Computed values

1. thermal atomic layer deposition of nickel on Ni(111) from bis(cyclopentadienyl)nickel, then CH$_{3}$CH$_{2}$I, then H$_{2}$, doses: 10 Pa for 2 s then 100 Pa for 10 s then 100 Pa for 10 s, with 5 s purges: a mean-field microkinetic model on rev-vdW-DF2 (worse than guessing on published processes) (remark: this model missed its lab check; the model has no sink for the precursor's carbon, so any that stays limits growth; no sign that the precursor is stable; the precursor may go on decomposing, so the real window may end far lower; the film may be impure) highest temperature of the ALD window (scanned from 50 to 400 °C) 400 °C
2. the reaction HCO* → CH* + O* on Ir(100): harmonic transition-state theory on rev-vdW-DF2 (remark: this method missed its lab check on barriers) log10 of the forward rate constant in s⁻¹ (200 °C) 6.6, log10 of the forward rate constant in s⁻¹ (300 °C) 7.7, log10 of the forward rate constant in s⁻¹ (400 °C) 8.5, log10 of the backward rate constant in s⁻¹ (300 °C, per site at unit coverages) 4.6
3. Al$_{3}$Ni$_{2}$ (P-3m1), migration of the I interstitial, in its stable configuration I displaces Al and occupies its site, along [001], where diffusion is fastest, HI and H$_{2}$ partial pressures of 1 bar each, dilute limit assumed, compound formation neglected: RPBE + harmonic transition-state theory on rescaled r2SCAN geometries and vibrations (remark: not checked against measurements; the lowest interstitial has a host atom off its site, which may take a high barrier to reach; in the undisturbed crystal it would dissolve less, bind to vacancies much more strongly and perhaps move faster; one saddle of the network is mostly a move of host atoms, with an assumed prefactor; reaching this path from the most stable site may cost more) log10 of the permeability in atoms/(m s) (100 °C) -58.8, log10 of the permeability in atoms/(m s) (400 °C) -25.0, log10 of the permeability in atoms/(m s) (800 °C) -9.3
4. monoclinic ZrO$_{2}$(001) fluorinated with 7.5 bridging F/nm², recoil ejection of ZrF from the surface, outward-normal kick to the whole ZrF group incl. shared ligands, 4 Zr-O, 1 Zr-F and 1 F-Zr bonds to the surface, Zr 1.14 Å below the highest atom, 1.07 nm² cell, 0 K: PBEsol on r2SCAN geometries (remark: not checked against measurements) frozen-atom removal energy (to take neutral ZrF far away with every atom frozen) 20.19 eV
5. α-quartz SiO$_{2}$(0001) with 9.7 geminal silanols per nm², after adding 2.8 HF per nm², one impact of a neutral 25 eV Ar atom, perpendicular incidence, aimed 0.1 Å off the highest Si atom, path 1.57 Å from H (1.6 Å above the top) and 1.78 Å from O (1.6 Å above the top), substrate at 0 K, depths from the host's highest atom, positive downward, negative above: r2SCAN molecular dynamics (remark: one trajectory, not a mean) depth of the projectile (at 1.2 fs) -4.47 Å, depth of the projectile (at 7.1 fs) -3.82 Å, depth of the projectile (at 13 fs) -3.17 Å, depth of the projectile (at 19 fs) -2.53 Å, depth of the projectile (at 25.2 fs) -1.91 Å, depth of the projectile (at 31.6 fs) -1.30 Å
6. rock salt GaN with Li on 12.5% of the cation sites and P on 12.5% of the cation sites, stress-free, one quasi-random Ga36Li6P6N48 cell: HSE06 on r2SCAN+rVV10 geometries (remark: not checked against measurements) highest filled level relative to the wurtzite phase's (aligned at the anions) -0.57 eV, lowest empty level relative to the wurtzite phase's (aligned at the anions) -0.64 eV
7. CH$_{3}$I(ads) on the mixed Sc–Si termination of ScSi(010) (unit cell edges c < a < b): rev-vdW-DF2 (remark: this method missed its lab check) adsorption energy (negative if bound) -0.92 eV, formation energy (against CH4(g), HI(g) and H2(g)) -0.26 eV
8. elementary step CCHC(O)O* + * → CCHCO* + O* on Pt(111): harmonic transition-state theory on optB88-vdW//rev-vdW-DF2 (remark: the same calculation in rev-vdW-DF2 missed its lab check on barriers) log10 of the forward rate constant in s⁻¹ (200 °C) -1.0, log10 of the forward rate constant in s⁻¹ (300 °C) 1.5, log10 of the forward rate constant in s⁻¹ (400 °C) 3.2, log10 of the backward rate constant in s⁻¹ (300 °C, per site at unit coverages) 4.2
9. corundum (Al$_{2}$O$_{3}$), defect pair of a Hf dopant on an Al site and an O vacancy, charge -1, spin 1, about C1 symmetry, nucleus: O with 4 Al at 1.86 to 1.98 Å, 3.23 Å from the atom with the most spin: HSE06 (remark: the ground state is unsure) net p spin on the atom (in its PAW sphere) 0.023 electrons
10. fluorinated monoclinic ZrO2(-111), with 18.0 F per nm², reaction Zr* + 4 F* + 2 Hhfac(g) → Zr vacancy + ZrF2(hfac)2(g) + 2 HF(g) at a top Zr atom (originally bonded to 6 F; already out on the surface, 6.4 Å from its lattice site), in a rebuilt form of the surface, 1.33 nm² cell: RPBE//r2SCAN+rVV10 (remark: r2SCAN+rVV10 missed its lab check on which materials etch; the last uptake includes an O atom's return to its site; the surface has many rebuilt forms, and lower ones may exist; the surface is metastable, as it has a lower form) overall reaction energy per atom removed 1.32 eV
11. RuAl/ZrO$_{2}$/RuAl capacitor (polar Pca2_1 (001) film, (110) electrodes, short-circuited), 8 cation planes thick, CsCl-type RuAl strained to fit the film, abrupt single-domain model, polarization counted from cubic fluorite, polarized from bottom to top, with one O moved from the film's outermost layer into the electrode at the top interface, one per 80 Å², neutral cell, planes counted from the interface that the polarization points away from: r2SCAN+rVV10 (remark: not checked against measurements) mean cation Bader charge in cation plane 1 2.50 e, mean cation Bader charge in cation plane 2 2.68 e, mean cation Bader charge in cation plane 3 2.68 e, mean cation Bader charge in cation plane 4 2.68 e, mean cation Bader charge in cation plane 5 2.68 e, mean cation Bader charge in cation plane 6 2.68 e
12. α-quartz GeO$_{2}$, Pt interstitial, Δμ$_{i}$ = 0 for all elements, relative to the elemental phases: HSE06 (remark: a lower state may be missing; a hybrid suits this metal reservoir poorly; not checked against measurements) formation energy with Fermi level in mid gap 3.15 eV, most stable charge with Fermi level in mid gap 2 e, formation energy with Fermi level at valence band top (charge +3) -3.23 eV, formation energy with Fermi level at valence band top (charge +2) -2.43 eV, formation energy with Fermi level at valence band top (charge +1) 0.44 eV, formation energy with Fermi level at valence band top (charge 0) 3.72 eV